Task: estimate the r2SCAN+rVV10 result for HgGaTeSeI in Cm.
Answer: mean atomic volume 31.9 Å3/atom

Task: estimate the r²SCAN result for As2S2Sr5 in P21/c.
Answer: formation energy -1.82 eV atom⁻¹

Q: What does r2SCAN+rVV10 give for LiZnBeAlO4 in I-4?
A: The shear modulus is 75 GPa and the elastic modulus is 192 GPa.

Task: estimate the r²SCAN result for CuO6Sc3 in Pbam.
Answer: calculated electronic band gap 0.81 eV

Task: estimate the PBEsol result for FeNTi3 in Pm-3m.
Answer: shear modulus 104 GPa and elastic modulus 262 GPa

Q: What does r²SCAN give for Co4NiIr5 in P2/m?
A: The formation energy is 0.04 eV atom⁻¹.

Task: estimate the r2SCAN+rVV10 result for Se3W in P2.
Answer: mean atomic volume 24.1 Å3/atom

Q: What does PBEsol+DMFT at 600 K, paramagnetic give for FeNb15O11 in P4/mmm (double counting: following, bands: pbesol, kelvin: 600)?
A: The E_g (DMFT, paramagnetic) is 0.0 eV, the DMFT mass enhancement is 1.34, the Sommerfeld constant per formula unit calculated within DMFT is 47.2 mJ/(mol K²), the long-lived local magnetic moment (DMFT) is 0.79 μB and the DMFT local moment μ_loc (instantaneous) is 1.87 μB.